Computed values

Q: What does r2SCAN+rVV10 give for Bi3 Sb1 Te2 Y6 (C2/m)?
A: The band centre from the Fermi level (filled shells, Sb 5s) is -9.89 eV, the electrons per atom (filled shells, Sb 5p) is 3.9, the band centre from the Fermi level (filled shells, Sb 5p) is -2.99 eV, the electrons per atom (filled shells, Te 5s) is 1.6, the band centre from the Fermi level (filled shells, Te 5s) is -12.74 eV and the electrons per atom (filled shells, Te 5p) is 4.6.

Q: What does DFT (r2SCAN) give for Sc3ZrC2Se2 (P3m1)?
A: The field gradient Vzz (Zr) is 1.01 ×10²¹ V/m², the field gradient's asymmetry (Zr) is 0.00, the quadrupole coupling size (Zr) is 4.28 MHz and the highest NQR line (Zr) is 1.29 MHz.

Task: estimate the DFT (r2SCAN) result for Ca1 Pt2 Sr2 (P4/mbm).
Answer: interband ε2 (3 eV) 7.8 and interband ε2 (5 eV) 5.5

Q: What does DFT (r2SCAN) give for Pt8Zn2As (P4/mmm)?
A: The states at the Fermi level is 0.76 per eV per atom.

Q: What does DFT (r2SCAN) give for Nb2 S4 Ti1 (C2/m)?
A: The magnetisation is 0.10 T and the spin polarisation at Fermi level is 51 %.

Task: estimate the DFT (r2SCAN) result for Cu1 Nb1 Pd1 Rh1 (I-4m2).
Answer: elastic constant (C11) 276 GPa, elastic constant (C12) 187 GPa, elastic constant (C13) 191 GPa, elastic constant (C33) 312 GPa, elastic constant (C44) 105 GPa and elastic constant (C66) 140 GPa

Task: estimate the r2SCAN+rVV10 result for MnSb2Te4 (manganese antimony telluride) (C2/m).
Answer: sizes of spin moments (with spin-orbit coupling, Mn) 4.37 μB

Q: What does DFT (r2SCAN) give for Au1 N1 V2 (R-3m)?
A: The interband ε2 (3 eV) is 13 and the interband ε2 (5 eV) is 8.2.

Task: estimate the DFT (r2SCAN) result for Gd1 In1 Pt2 (P6_3/mmc).
Answer: sizes of spin moments (with spin-orbit coupling, Gd) 7.05 μB and net spin moment (with spin-orbit coupling) 7.27 μB per formula unit

Q: What does r2SCAN shifted to the HSE06 gap give for Tl2SrPbO6 (R3)?
A: The refractive index at long wavelengths is 2.39, the electronic permittivity is 5.73, the refractive index at 589 nm is 2.64, the birefringence at long wavelengths is 0.069, the birefringence at 589 nm is 0.132 and the onset of direct absorption at 1 per μm is 1.59 eV.

Task: estimate the DFT (r2SCAN) result for La4 Pd1 Rh2 (I-42d).
Answer: colour CIELAB (L*) 77, colour CIELAB (a*) -1, colour CIELAB (b*) 2 and colour CIELAB (C*) 2

Task: estimate the DFT (r2SCAN) result for Al2 Pd3 Ti1 (P4/mmm).
Answer: bulk modulus 166 GPa

Task: estimate the DFT (r2SCAN) result for Cu6 Si4 Sr1 (P-6m2).
Answer: reflectance (450 nm) 54 %, reflectance (550 nm) 59 %, reflectance (633 nm) 65 % and reflectance (650 nm) 66 %

Q: What does DFT (r2SCAN) give for Ga1 Pd1 Sb1 (F-43m)?
A: The unscreened plasma energy of free electrons is 6.21 eV, the lowest plasmon is 14.00 eV, the sunlight absorbed by an opaque piece is 37 %, the daylight through a 10 nm film is 16 % and the mean interband ε2 from 800 to 2500 nm is 22.

Task: estimate the hybrid DFT (HSE06) result for Tl2MnZr2Te6 (C2/m).
Answer: calculated band gap 0.64 eV

Q: What does r2SCAN+rVV10 give for C18H24MgN2O10 (P-1)?
A: The quadrupole coupling size (Mg) is 2.11 MHz and the highest NQR line (Mg) is 0.579 MHz.